Relaxed structures from a DFT study of interstitial Si near the interface of SiO2 on Si3N4

They can include metastable forms and reference structures, such as a clean host or a free molecule. Learned potentials proposed many of the starting structures, and made any amorphous part.

A periodic cell (H11N81O75Si98, charge +2), relaxed in r2SCAN:
265
Lattice="11.3 0 0 0 11.3 0 0.0291 0.0511 25.4063" pbc="T T T"
O 6.31 10.111 0.104
Si 6.89 8.595 0.211
N 1.8 6.404 0.293
Si 3.241 9.699 0.272
O 10.53 10.568 0.326
O 9.006 5.889 0.398
N 10.745 7.84 0.429
Si 9.667 2.219 0.668
O 5.012 5.89 0.773
N 4.206 8.327 0.77
N 1.7 9.234 0.838
O 11.142 2.89 0.861
Si 1.209 1.969 1.053
Si 6.147 4.775 1.079
N 3.797 11.118 1.062
N 8.348 3.078 1.281
Si 3.512 3.798 1.334
Si 5.534 10.89 1.256
Si 10.032 6.607 1.417
N 6.298 1.012 1.609
O 2.584 2.519 1.715
N 5.12 3.488 1.732
N 9.294 0.849 1.825
N 6.645 7.939 1.796
Si 1.548 6.101 1.929
Si 10.645 11.109 1.887
N 11.223 5.489 1.994
Si 7.808 1.574 2.065
N 0.701 0.864 2.225
N 2.75 4.954 2.322
Si 5.045 8.389 2.332
N 7.129 5.266 2.427
Si 1.33 9.175 2.541
Si 5.554 2.13 2.722
Si 8.062 3.877 2.781
N 5.223 10.025 2.772
Si 7.412 6.914 2.931
N 9.167 7.115 2.894
H 10.3 9.027 2.916
N 11.011 9.749 2.853
Si 3.781 10.997 2.866
N 1.499 7.525 3.028
N 7.112 2.526 3.403
H 3.65 6.838 3.417
Si 10.992 4.627 3.457
N 2.4 10.169 3.5
N 4.338 1.244 3.636
N 4.406 7.463 3.645
N 0.889 3.438 3.739
N 9.502 3.862 3.734
Si 0.721 1.71 3.814
Si 2.398 4.245 3.834
H 9.74 1.911 4.06
N 10.469 1.318 4.428
Si 9.671 6.748 4.532
N 11.171 6.02 4.638
N 6.827 7.383 4.558
N 2.418 5.674 4.715
Si 1.355 6.932 4.68
N 1.973 1.159 4.886
N 3.451 3.538 4.985
Si 3.539 1.873 5.084
N 8.461 5.582 5.12
Si 5.24 7.215 5.117
Si 1.893 10.737 5.066
H 7.412 2.477 5.191
Si 9.031 4.039 5.437
N 0.326 10.466 5.667
Si 10.277 0.365 5.763
N 9.26 7.823 5.836
Si 3.305 5.006 5.945
Si 7.788 6.867 5.903
N 8.048 2.746 5.957
N 4.854 5.699 6.028
N 1.857 7.738 6.163
N 3.057 10.19 6.245
H 10.891 4.975 6.32
N 8.912 10.747 6.267
N 5.058 8.309 6.502
H 5.544 10.706 6.452
N 10.199 4.294 6.618
N 4.169 1.574 6.692
Si 3.351 8.561 6.747
Si 9.288 9.14 6.862
Si 4.265 11.174 6.973
N 10.733 0.92 7.303
N 2.27 5.225 7.364
Si 5.773 5.326 7.44
N 6.998 6.596 7.385
Si 0.369 10.715 7.362
Si 7.451 2.549 7.541
N 6.042 3.6 7.66
Si 1.81 6.856 7.7
N 7.694 9.22 7.74
Si 7.984 10.953 7.741
Si 6.328 8.187 7.775
N 6.795 0.928 7.923
N 10.75 9.37 7.93
Si 4.647 2.612 8.074
N 1.629 0.292 8.172
Si 10.231 3.859 8.223
N 0.564 3.23 8.302
N 3.143 7.762 8.298
Si 0.517 1.569 8.397
N 8.906 2.782 8.509
Si 1.936 4.137 8.625
N 4.211 10.908 8.716
N 3.229 3.136 8.885
N 4.877 5.604 8.873
N 0.564 7.039 8.914
Si 5.655 0.464 9.216
N 8.872 11.235 9.205
Si 0.209 8.685 9.27
Si 4.27 7.098 9.411
N 5.616 8.2 9.382
Si 2.595 11.028 9.442
Si 9.393 1.544 9.59
N 10.182 4.944 9.553
H 5.283 5.074 9.638
N 5.091 1.942 9.726
N 1.663 9.628 9.884
N 11.083 1.353 9.981
H 9.311 4.959 10.065
N 1.675 4.935 10.15
Si 0.198 5.835 10.156
N 6.448 10.749 10.307
Si 3.567 2.397 10.421
Si 5.853 9.211 10.697
Si 8.038 11.266 10.681
N 2.464 1.03 10.767
N 10.826 8.799 10.855
N 8.423 1.655 10.993
N 3.815 6.664 11.046
H 8.7 7.17 11.012
Si 2.885 5.169 11.322
Si 0.596 0.965 11.399
Si 1.076 9.323 11.449
N 4.346 9.345 11.644
N 3.649 3.624 11.692
Si 9.885 7.659 11.728
N 11.094 6.378 11.783
O 6.875 8.821 11.93
Si 3.677 7.837 12.306
N 0.835 10.767 12.301
N 8.558 10.857 12.3
Si 8.998 1.273 12.53
N 1.958 8.191 12.461
N 10.715 1.693 12.627
O 2.175 5.59 12.743
Si 4.401 10.628 12.703
O 5.502 5.026 12.908
Si 1.054 6.744 12.882
Si 7.26 10.019 12.987
N 5.901 11.21 13.072
Si 4.473 3.784 13.231
N 9.51 8.323 13.281
H 10.059 9.162 13.442
O 7.914 1.763 13.682
O 5.297 2.456 13.692
O 3.177 10.882 13.653
N 4.681 7.491 13.8
Si 1.534 10.792 13.83
Si 5.931 6.224 13.912
O 7.436 6.855 13.859
Si 6.383 1.316 14.011
Si 0.106 2.09 14.11
O 0.971 3.453 14.195
O 0.607 6.982 14.43
O 1.188 0.91 14.481
O 3.49 4.174 14.492
Si 8.356 8.039 14.508
N 7.318 9.471 14.625
O 1.147 9.606 14.857
O 10.263 2.07 15.235
Si 2.121 3.819 15.301
O 6.055 5.385 15.302
Si 1.275 8.069 15.429
Si 4.365 8.124 15.42
O 6.334 0.644 15.508
O 2.833 7.744 15.65
N 4.597 9.826 15.826
Si 6.306 10.311 15.77
O 9.077 7.822 15.936
O 2.482 2.487 16.141
O 1.443 4.842 16.394
O 5.362 7.45 16.523
Si 10.478 1.858 16.822
Si 6.18 6.058 16.76
Si 2.03 1.177 16.948
O 10.244 5.681 16.945
O 0.659 7.998 16.911
Si 3.496 10.635 16.922
O 0.439 0.841 17.039
O 9.041 1.372 17.349
Si 9.181 6.853 17.251
O 6.758 10.041 17.312
O 7.659 6.29 17.358
O 10.916 3.239 17.502
Si 0.17 4.755 17.454
O 5.466 5.04 17.746
O 2.511 9.667 17.741
Si 1.254 8.755 18.233
O 4.933 2.669 18.326
O 4.561 11.314 18.291
O 2.481 1.49 18.494
O 7.494 3.281 18.455
Si 8.162 1.808 18.631
O 9.607 7.567 18.646
Si 6.166 10.757 18.623
Si 5.989 3.859 18.699
O 11.268 9.572 18.796
O 6.889 0.842 18.854
Si 3.992 1.575 18.995
O 0.538 5.106 18.982
O 1.905 7.766 19.304
Si 10.016 8.846 19.572
O 8.622 9.651 19.785
O 9.119 1.544 19.877
O 6.101 9.889 19.965
O 5.922 4.483 20.171
O 3.903 6.309 20.292
O 3.99 1.836 20.568
O 1.908 3.564 20.584
Si 0.773 4.741 20.555
Si 2.537 7.119 20.651
Si 7.445 9.795 20.924
Si 4.955 5.38 21.123
O 10.591 8.673 21.08
O 1.421 6.083 21.216
O 10.691 4.303 21.316
Si 9.013 0.933 21.38
Si 3.177 2.991 21.426
O 7.716 11.251 21.607
O 10.304 11.303 21.63
O 2.917 8.284 21.716
O 4.111 4.229 21.899
O 5.868 6.33 22.029
O 7.297 8.571 21.953
Si 10.9 9.892 22.15
O 8.954 2.299 22.234
O 1.193 10.164 22.287
Si 10.086 3.42 22.576
O 2.659 2.23 22.72
Si 6.859 7.282 22.882
Si 2.236 9.107 22.934
O 11.324 2.528 23.081
O 8.166 6.416 23.29
O 10.19 9.427 23.509
Si 1.489 2.788 23.672
O 1.548 4.469 23.682
O 9.425 4.279 23.777
O 1.288 8.085 23.761
O 3.704 6.46 23.965
O 3.26 9.76 24.018
N 6.137 7.733 24.362
Si 8.38 5.309 24.472
Si 2.566 5.417 24.549
H 9.524 1.756 24.722
O 1.645 1.779 24.925
O 6.948 4.726 25.016
Si 4.719 7.117 25.1
Si 9.988 9.245 25.098
O 3.391 4.173 25.185
O 8.462 8.863 25.32
Si 1.096 7.942 25.356

A periodic cell (H11N81O75Si98, charge +2), relaxed in r2SCAN:
265
Lattice="11.3 0 0 0 11.3 0 0.0291 0.0511 25.4063" pbc="T T T"
O 6.293 10.139 0.116
Si 6.863 8.621 0.236
N 1.793 6.459 0.331
Si 3.204 9.731 0.283
O 10.488 10.587 0.344
O 9.03 5.854 0.388
N 10.717 7.862 0.443
Si 9.642 2.25 0.681
O 4.972 5.925 0.797
N 4.178 8.367 0.792
O 11.097 2.948 0.912
N 1.665 9.27 0.856
Si 1.163 2.016 1.073
Si 6.113 4.813 1.085
N 3.765 11.152 1.06
N 8.307 3.102 1.264
Si 3.478 3.833 1.334
Si 5.502 10.922 1.254
Si 10.014 6.615 1.422
N 6.263 1.047 1.594
O 2.553 2.551 1.711
N 5.088 3.521 1.724
N 9.267 0.883 1.844
N 6.62 7.973 1.826
Si 10.614 11.134 1.9
N 11.22 5.521 2.005
Si 1.539 6.143 1.958
Si 7.772 1.601 2.053
N 0.666 0.895 2.235
N 2.732 4.983 2.338
N 7.105 5.295 2.43
Si 5.019 8.43 2.355
Si 1.303 9.205 2.56
Si 5.521 2.164 2.708
Si 8.039 3.903 2.768
N 5.196 10.07 2.778
N 9.147 7.117 2.91
H 10.275 9.054 2.939
N 10.984 9.78 2.875
Si 3.75 11.034 2.861
Si 7.391 6.939 2.951
N 1.483 7.56 3.059
N 7.081 2.555 3.389
Si 10.98 4.644 3.451
H 3.634 6.891 3.474
N 2.378 10.202 3.506
N 4.303 1.281 3.617
N 0.873 3.455 3.748
N 9.485 3.885 3.71
N 4.393 7.521 3.687
Si 0.695 1.728 3.831
Si 2.38 4.268 3.845
H 9.692 1.822 4.061
N 10.46 1.317 4.471
N 11.159 6.029 4.646
Si 9.658 6.751 4.553
N 6.827 7.394 4.59
N 2.397 5.694 4.729
Si 1.335 6.951 4.706
N 1.951 1.175 4.896
N 3.438 3.561 4.991
Si 3.515 1.896 5.069
H 7.436 2.469 5.117
Si 1.884 10.75 5.081
N 8.46 5.579 5.167
Si 5.237 7.263 5.153
Si 9.042 4.026 5.418
N 0.338 10.463 5.717
Si 10.291 0.354 5.806
N 8.062 2.718 5.901
Si 7.787 6.874 5.938
N 9.268 7.819 5.877
Si 3.285 5.024 5.957
N 4.819 5.749 6.042
N 1.846 7.735 6.198
H 10.951 4.896 6.279
N 3.034 10.193 6.264
H 5.548 10.736 6.262
N 8.935 10.72 6.298
N 4.163 1.569 6.65
N 10.255 4.216 6.572
N 5.067 8.348 6.552
Si 3.344 8.564 6.779
Si 9.313 9.126 6.921
Si 4.307 11.167 6.893
N 10.739 0.897 7.349
N 2.235 5.192 7.381
Si 5.762 5.34 7.426
N 6.99 6.606 7.416
Si 0.393 10.714 7.415
Si 7.409 2.545 7.454
N 6.017 3.612 7.544
Si 1.81 6.84 7.728
Si 7.982 10.951 7.74
N 6.783 0.906 7.833
Si 6.33 8.197 7.85
N 7.711 9.217 7.792
Si 4.647 2.615 8
N 10.78 9.376 8.007
Si 10.224 3.852 8.197
N 1.591 0.284 8.339
N 3.157 7.733 8.307
N 0.523 3.174 8.391
Si 0.436 1.522 8.527
N 8.83 2.845 8.459
Si 1.916 4.081 8.638
N 4.259 10.888 8.623
N 3.227 3.084 8.869
N 4.888 5.587 8.873
N 0.587 7.055 8.962
Si 5.667 0.451 9.162
N 8.785 11.317 9.236
Si 0.289 8.704 9.338
Si 4.281 7.08 9.43
N 10.17 4.955 9.511
N 5.616 8.199 9.472
Si 2.708 10.971 9.463
Si 9.191 1.663 9.604
N 5.206 1.989 9.598
H 5.31 5.062 9.633
H 9.248 5.293 9.753
N 1.789 9.572 9.962
N 10.876 1.386 10.072
N 1.639 4.882 10.147
Si 0.195 5.821 10.15
N 6.38 10.749 10.321
Si 3.736 2.392 10.375
Si 7.925 0.028 10.692
N 2.9 0.898 10.799
Si 5.867 9.201 10.833
N 10.882 8.875 10.924
N 8.16 1.764 10.98
N 3.766 6.604 11.016
H 8.751 7.249 10.956
Si 2.859 5.122 11.295
Si 1.138 9.363 11.531
Si 10.991 0.718 11.579
N 3.676 3.599 11.645
Si 9.919 7.693 11.727
N 11.093 6.395 11.764
O 7.084 8.896 11.927
N 4.48 9.203 11.909
N 0.85 10.943 12.196
Si 3.687 7.718 12.318
N 8.674 11.019 12.275
Si 2.274 0.611 12.377
N 1.968 8.189 12.534
Si 8.681 1.492 12.566
N 10.343 1.869 12.674
O 2.127 5.548 12.701
O 5.633 4.793 12.906
Si 1.05 6.736 12.879
O 1.624 1.879 13.15
Si 7.479 10.039 13.053
N 6.092 11.145 13.091
Si 4.445 3.696 13.213
N 9.532 8.284 13.3
Si 4.631 10.262 13.285
O 3.326 11.216 13.363
H 10.192 8.996 13.605
O 5.093 2.307 13.737
O 7.724 1.921 13.791
Si 0.196 2.333 13.824
N 4.544 7.08 13.751
Si 5.937 6.037 13.902
O 7.375 6.841 13.915
Si 6.258 1.243 14.07
O 0.629 3.819 14.303
O 3.398 4.174 14.41
O 0.599 6.897 14.448
Si 8.391 7.971 14.552
N 7.58 9.505 14.699
N 4.815 9.562 14.865
O 10.84 1.603 15.119
Si 2.007 3.926 15.207
Si 4.345 7.963 15.221
O 6.058 5.229 15.308
O 0.81 9.494 15.39
O 6.236 0.561 15.556
Si 1.196 7.868 15.584
Si 6.236 10.197 15.637
O 2.801 7.852 15.673
O 2.239 2.427 15.821
O 9.165 7.628 15.944
O 5.279 7.357 16.42
O 2.748 11.21 16.402
O 1.529 4.867 16.456
Si 10.639 1.697 16.701
Si 6.11 5.983 16.73
Si 1.419 10.307 16.671
Si 2.179 1.331 16.941
O 10.146 5.401 16.951
O 0.59 0.569 17.111
O 9.143 1.387 17.133
O 0.7 7.513 17.097
O 6.183 9.848 17.219
O 7.592 6.222 17.322
Si 9.149 6.649 17.26
O 11.2 3.039 17.357
Si 0.202 4.654 17.432
O 5.453 4.967 17.759
Si 1.112 8.655 18.23
Si 8.195 1.68 18.45
O 2.598 1.8 18.384
O 7.56 3.187 18.419
O 7.028 0.598 18.518
O 5.064 2.633 18.509
Si 5.951 10.708 18.579
O 4.483 0.087 18.7
Si 6.088 3.847 18.736
O 9.54 7.277 18.716
O 11.056 9.331 18.799
O 0.489 5.02 18.958
Si 4.04 1.578 19.115
O 2.147 8.057 19.286
Si 9.873 8.585 19.638
O 9.179 1.396 19.682
O 8.531 9.445 19.767
O 6.062 9.823 19.926
O 6.065 4.571 20.174
O 3.969 6.361 20.243
Si 0.754 4.818 20.552
Si 2.635 7.214 20.607
O 3.873 1.891 20.666
O 1.872 3.651 20.671
Si 7.375 9.771 20.876
O 1.418 6.224 21.046
Si 5.024 5.435 21.087
O 10.502 8.528 21.135
Si 9.038 0.888 21.224
O 10.669 4.424 21.324
Si 3.159 3.09 21.488
O 10.283 11.213 21.538
O 7.704 11.265 21.455
O 2.989 8.278 21.773
O 4.152 4.309 21.86
O 9.004 2.291 22.026
O 5.872 6.39 22.043
O 7.258 8.643 22.018
Si 10.853 9.813 22.121
O 1.153 10.079 22.212
Si 10.047 3.448 22.506
O 2.673 2.38 22.823
Si 6.846 7.335 22.916
Si 2.223 9.1 22.938
O 11.3 2.597 23.045
O 8.159 6.472 23.321
O 10.17 9.448 23.524
Si 1.433 2.883 23.702
O 9.302 4.242 23.706
O 1.471 4.57 23.711
O 1.269 8.091 23.778
O 3.678 6.502 23.985
O 3.206 9.798 24.03
N 6.112 7.758 24.396
Si 8.349 5.321 24.463
Si 2.529 5.478 24.572
H 9.542 1.777 24.732
O 1.548 1.839 24.934
O 6.909 4.776 25.023
Si 4.689 7.153 25.123
Si 9.958 9.264 25.11
O 3.337 4.211 25.187
O 8.436 8.873 25.339
Si 1.067 7.976 25.376

A periodic cell (H11N81O75Si98, charge +2), relaxed in r2SCAN:
265
Lattice="11.3 0 0 0 11.3 0 0.0291 0.0511 25.4063" pbc="T T T"
O 6.308 10.124 0.121
Si 6.887 8.607 0.22
N 1.799 6.427 0.311
Si 3.238 9.707 0.289
O 10.521 10.575 0.316
O 9.011 5.875 0.409
N 10.736 7.847 0.425
Si 9.648 2.232 0.67
O 5.004 5.903 0.776
N 4.204 8.338 0.785
N 1.693 9.246 0.848
O 11.114 2.915 0.888
Si 1.182 1.99 1.06
Si 6.133 4.786 1.083
N 3.787 11.129 1.076
N 8.326 3.086 1.283
Si 3.495 3.809 1.335
Si 5.523 10.899 1.269
Si 10.026 6.614 1.423
N 6.28 1.025 1.616
O 2.565 2.53 1.711
N 5.103 3.499 1.735
N 9.274 0.853 1.817
N 6.642 7.952 1.809
Si 1.541 6.115 1.942
Si 10.629 11.115 1.878
N 11.217 5.501 2.007
Si 7.791 1.582 2.066
N 0.682 0.874 2.225
N 2.737 4.961 2.332
Si 5.04 8.4 2.347
N 7.114 5.276 2.434
Si 1.316 9.185 2.548
Si 5.536 2.142 2.727
Si 8.045 3.886 2.784
N 10.995 9.759 2.848
N 5.213 10.037 2.788
Si 7.4 6.922 2.944
N 9.156 7.116 2.907
H 10.284 9.036 2.92
Si 3.768 11.006 2.877
N 1.485 7.536 3.043
N 7.096 2.535 3.407
H 3.636 6.857 3.436
Si 10.978 4.633 3.464
N 2.385 10.178 3.507
N 4.319 1.255 3.643
N 0.872 3.441 3.747
N 9.483 3.87 3.739
N 4.398 7.478 3.663
Si 0.699 1.712 3.819
Si 2.381 4.249 3.841
H 9.715 1.905 4.059
N 10.444 1.314 4.428
Si 9.652 6.746 4.548
N 6.816 7.393 4.577
N 2.402 5.679 4.723
N 11.155 6.021 4.652
Si 1.337 6.936 4.69
N 1.95 1.16 4.896
N 3.432 3.539 4.996
Si 3.518 1.875 5.093
N 8.438 5.582 5.14
Si 5.229 7.226 5.137
Si 1.872 10.737 5.073
H 7.388 2.474 5.19
Si 9.005 4.033 5.44
N 0.3 10.455 5.663
Si 10.245 0.354 5.759
Si 7.769 6.871 5.926
N 9.246 7.818 5.859
N 8.022 2.737 5.959
Si 3.291 5.008 5.951
N 4.841 5.701 6.034
N 1.839 7.738 6.176
H 10.876 4.954 6.317
N 3.039 10.189 6.252
N 8.882 10.734 6.28
N 5.042 8.308 6.537
H 5.525 10.699 6.469
N 10.181 4.275 6.615
N 4.148 1.57 6.699
Si 3.332 8.563 6.762
Si 9.262 9.133 6.885
Si 4.246 11.172 6.986
N 10.7 0.909 7.296
N 2.248 5.22 7.369
Si 5.761 5.323 7.444
N 6.98 6.6 7.412
Si 0.338 10.706 7.356
Si 7.422 2.539 7.542
N 6.022 3.595 7.666
Si 1.794 6.849 7.705
Si 6.302 8.188 7.828
N 7.671 9.214 7.769
Si 7.952 10.948 7.756
N 6.763 0.92 7.943
N 10.733 9.365 7.948
Si 4.631 2.605 8.082
N 1.593 0.278 8.166
Si 10.208 3.843 8.22
N 0.541 3.216 8.301
N 3.122 7.755 8.31
Si 0.48 1.555 8.394
N 8.874 2.778 8.511
Si 1.913 4.122 8.621
N 4.181 10.909 8.731
N 3.217 3.143 8.883
N 4.868 5.606 8.872
N 0.554 7.031 8.928
N 8.834 11.233 9.22
Si 5.625 0.45 9.25
Si 0.212 8.682 9.278
Si 4.251 7.09 9.416
Si 2.564 11.043 9.442
N 5.572 8.221 9.455
Si 9.345 1.545 9.599
N 10.162 4.928 9.551
H 5.261 5.068 9.637
N 5.056 1.934 9.735
N 1.675 9.619 9.892
N 11.029 1.343 9.969
H 9.264 5.022 10.003
N 1.642 4.899 10.161
Si 0.179 5.814 10.151
Si 3.524 2.38 10.415
N 6.414 10.745 10.356
N 2.362 1.07 10.718
Si 8.011 11.26 10.701
Si 5.831 9.214 10.808
N 10.849 8.795 10.871
N 8.383 1.657 11.011
N 3.784 6.606 11.03
H 8.714 7.175 10.977
Si 2.856 5.122 11.329
Si 0.588 0.982 11.358
Si 1.105 9.309 11.455
N 3.635 3.593 11.7
Si 9.887 7.659 11.713
N 11.08 6.366 11.781
O 6.97 8.808 11.934
N 4.415 9.272 11.915
Si 3.707 7.734 12.306
N 0.833 10.753 12.305
N 8.625 10.854 12.298
Si 9.008 1.276 12.528
N 1.985 8.173 12.481
N 10.721 1.72 12.601
O 2.156 5.575 12.754
O 5.668 4.841 12.869
Si 1.048 6.742 12.851
Si 7.366 9.984 13.012
N 6.012 11.121 13.139
Si 4.53 3.696 13.2
N 9.524 8.32 13.269
Si 4.539 10.341 13.256
H 10.02 9.198 13.384
O 3.236 11.241 13.526
O 7.955 1.728 13.728
O 5.308 2.356 13.691
N 4.729 7.211 13.729
Si 1.655 10.932 13.731
O 7.517 6.776 13.837
Si 6.056 6.047 13.869
Si 6.426 1.25 14.028
Si 0.11 2.155 14.07
O 1.066 3.455 14.113
O 0.595 7.07 14.397
O 1.098 0.906 14.483
O 3.573 4.171 14.461
Si 8.404 7.977 14.513
N 7.381 9.402 14.654
O 1.729 9.703 14.977
O 10.31 2.243 15.226
Si 2.193 3.807 15.249
N 4.52 9.697 15.189
O 6.182 5.286 15.301
Si 4.44 7.881 15.266
Si 1.407 7.977 15.429
O 6.31 0.581 15.54
O 2.921 7.516 15.639
Si 6.267 10.242 15.7
O 9.152 7.768 15.925
O 2.535 2.455 16.063
Si 3.003 10.4 16.154
O 1.497 4.821 16.349
O 5.446 7.401 16.432
Si 6.266 5.999 16.748
Si 10.52 1.91 16.796
Si 2.044 1.181 16.899
O 10.307 5.646 16.918
O 0.708 8.01 16.855
O 0.45 0.845 16.973
O 9.081 1.417 17.27
Si 9.256 6.822 17.254
O 6.3 9.89 17.263
Si 0.245 4.747 17.448
O 7.727 6.276 17.371
O 2.58 9.607 17.49
O 11.021 3.227 17.556
O 5.521 5.012 17.736
Si 1.337 8.771 18.18
O 2.508 1.44 18.412
O 4.912 2.652 18.38
O 7.473 3.198 18.479
Si 8.177 1.733 18.573
O 9.725 7.552 18.626
O 7.021 0.643 18.671
Si 5.983 3.817 18.721
O 0.054 9.578 18.746
Si 6.032 10.704 18.659
O 4.547 11.334 18.678
O 0.598 5.167 18.959
Si 3.99 1.517 19.053
O 2.033 7.838 19.257
Si 10.116 8.841 19.558
O 9.158 1.492 19.809
O 8.718 9.614 19.779
O 6.19 9.765 19.951
O 5.934 4.497 20.173
O 3.937 6.346 20.289
O 3.908 1.901 20.602
O 1.883 3.629 20.616
Si 0.773 4.814 20.551
Si 2.584 7.172 20.641
Si 7.517 9.765 20.897
Si 4.981 5.409 21.124
O 10.716 8.694 21.058
O 1.425 6.17 21.179
Si 9.045 0.933 21.328
O 10.679 4.386 21.298
Si 3.157 3.059 21.453
O 7.754 11.244 21.551
O 10.337 11.316 21.624
O 2.938 8.329 21.718
O 4.106 4.293 21.912
O 5.896 6.362 22.024
O 7.382 8.579 21.978
O 8.968 2.323 22.147
Si 10.94 9.914 22.154
O 1.223 10.209 22.33
Si 10.074 3.457 22.534
O 2.66 2.31 22.763
Si 6.885 7.306 22.892
O 11.316 2.576 23.043
Si 2.259 9.131 22.951
O 8.178 6.43 23.314
O 10.199 9.426 23.493
Si 1.46 2.84 23.682
O 1.512 4.522 23.701
O 9.394 4.272 23.758
O 1.304 8.103 23.768
O 3.698 6.484 23.973
O 3.281 9.77 24.039
N 6.138 7.75 24.367
Si 8.374 5.309 24.48
Si 2.556 5.446 24.559
H 9.525 1.776 24.718
O 1.589 1.812 24.925
O 6.938 4.736 25.024
Si 4.719 7.135 25.104
Si 9.984 9.251 25.084
O 3.372 4.191 25.188
O 8.457 8.873 25.312
Si 1.091 7.958 25.362
